First-principles data

Within r²SCAN, an In atom (bonded to 6 O; to 5 O without the defect; 3.07 Å from the defect) at an O vacancy holding one H (charge +1; as H on metal; the missing O was bonded to 4 In; nearest metals In at 2.1 Å, In at 2.3 Å, In at 2.3 Å, In at 2.5 Å and In at 3.1 Å) in In-Ga-Zn oxide (amorphous, 3:1:1 metal atomic ratio) (remark: not checked against measurements; a learned potential made the glass; without the cell's charged background, about 0.2 eV higher per unit of positive charge; with the core hole its sign may differ) is found to have an In 1s BE shift (initial state only) vs. mean In BE of the defect-free film of -0.78 eV and an initial-state In 1s core-level binding energy shift relative to the same atom in the defect-free structure of -0.35 eV.

Within r²SCAN, an In atom (bonded to 6 O; 3.51 Å from the defect) at interstitial H (charge -1; as a hydroxyl; nearest metals In at 2.5 Å, In at 2.5 Å, In at 2.6 Å, In at 2.8 Å and In at 3.2 Å) in a-In-Ga-O (cation ratio In:Ga = 3:1) (remark: not checked against measurements; a learned potential made the glass; metals trap two of the electrons, and in HSE06 such forms are almost never as stable as charge +1; includes a lasting rearrangement of the glass; without the cell's charged background, about 0.2 eV higher per unit of positive charge; with the core hole its sign may differ) is found to have an In 1s BE shift (initial state only) vs. mean In BE of the defect-free film of -0.41 eV and an initial-state In 1s core-level binding energy shift relative to the same atom in the defect-free structure of -0.34 eV.

An In atom (bonded to 6 O; 3.60 Å from the defect) at an O vacancy (charge +2; the missing O was bonded to 3 In; nearest metals In at 2.3 Å, In at 2.5 Å, In at 3.2 Å, In at 3.6 Å and In at 3.7 Å) in a-In-Zn-O (cation ratio In:Zn = 5:1) was studied in r²SCAN (remark: not checked against measurements; a learned potential made the glass; includes a lasting rearrangement of the glass; without the cell's charged background, about 0.2 eV higher per unit of positive charge; with the core hole its sign may differ), where its In 1s BE shift (initial state only) vs. mean In BE of the defect-free film equals -0.17 eV and its initial-state In 1s core-level binding energy shift relative to the same atom in the defect-free structure equals 0.06 eV.